* HfGeZrTiO$_8$ (space group P2): DFT (PBEsol) (remark: doubtful) hole eff. mass (directional harmonic avg.) 2.623 m_e
* LiCrPBr (space group P3m1): DFT (PBE) hole eff. mass (directional harmonic avg.) 1.193 m_e, maximum atom-resolved spin moment 2.760 μ_B
* MgHgSe2 (space group P-4m2): DFT-LDA hole eff. mass (directional harmonic avg.) 0.141 m_e
* Mo$_3$S$_4$SeTe (space group Cm): PBE+D3(BJ) hole eff. mass (directional harmonic avg.) 0.902 m_e
* NaLiAl$_2$O$_4$ (space group C222$_1$): DFT (PBE) hole eff. mass (directional harmonic avg.) 2.758 m_e, formation energy referenced to the P41212 phases of LiAlO$_2$ and NaAlO$_2$ 21.04 meV per atom
* Sn2GeSiC2N8 (space group Pm): LAK (remark: doubtful) hole eff. mass (directional harmonic avg.) 2.612 m_e
* BaSrZrTiO$_6$ (space group F$\bar{4}$3m): DFT (PBE) (remark: doubtful) hole eff. mass (directional harmonic avg.) 1.175 m_e
* AlIn2Ga9N12 (space group Cm): rev-vdW-DF2 hole eff. mass (directional harmonic avg.) 0.438 m_e
* BiSbSeTe$_2$ (space group R3m), two-dimensional crystal, 3 ML: r2SCAN meta-GGA hole eff. mass (directional harmonic avg.) 0.508 m_e
* Y3TlZnAs3P (space group R3m): rev-vdW-DF2 hole eff. mass (directional harmonic avg.) 0.804 m_e
* Zr2TiSnO8 (space group I-4m2): LDA+U (remark: doubtful) hole eff. mass (directional harmonic avg.) 3.284 m_e
* Cu4OS (space group P-43m): LAK hole eff. mass (directional harmonic avg.) 0.457 m_e